AuCaSb (#186), holes | r2SCAN with spin–orbit coupling (remark: The undoped crystal's own electrons and holes change the coefficient by 10 μV/K or more up to 10²⁰ per cm³ at 300 K, up to 10²⁰ at 600 K and up to 10²⁰ at 900 K, and the second set's often at heavier doping and lower temperature too. Those values, of which some even have their sign reversed, hang on the overlap, and on giving electrons and holes the same relaxation time. r2SCAN can close a real gap) | maximum PF/τ at 300 K: 2.4 ×10¹⁰ W/(m K² s) | maximum PF/τ at 600 K: 5.9 ×10¹⁰ W/(m K² s) | maximum PF/τ at 900 K: 11 ×10¹⁰ W/(m K² s)
CdSiP2 (I-42d), electrons | r2SCAN with spin–orbit coupling | S at carrier concentration 1e+18 cm⁻³ and T = 300 K: -367 μV/K | S at carrier concentration 1e+19 cm⁻³ and T = 300 K: -181 μV/K | S at carrier concentration 1e+20 cm⁻³ and T = 300 K: -63 μV/K | S at carrier concentration 1e+21 cm⁻³ and T = 300 K: -32 μV/K
Al4CoLa (#51) | r2SCAN | rms atomic displacement of lanthanum per Cartesian direction at 0 K: 0.035 angstrom | rms atomic displacement of cobalt per Cartesian direction at 0 K: 0.040 angstrom | rms atomic displacement of aluminum per Cartesian direction at 0 K: 0.052 angstrom
Hg2O4N (#14) | r2SCAN and r2SCAN+rVV10 | static dielectric constant ε0: 10